| Compound | Symmetry | Case | Theory | Electron affinity [eV] |
|---|---|---|---|---|
| antifluorite Mg₂Si (1 1 1) | - | thickness t = 14.6 Å | HSE06@PBE | 2.63 |
| monoclinic NaGaAs (0 0 1) | C2/m | thickness t = 7.1 Å | DFT (PBEsol) | 2.63 |
| rhombohedral NaLuSe₂ (112̄0) | R3̄m | thickness t = 6.0 Å | r2SCAN+SOC | 2.85 |
| orthorhombic GeO₂ (0 1 0) | Pna2₁ | thickness t = 10.8 Å | r2SCAN meta-GGA | 5.31 |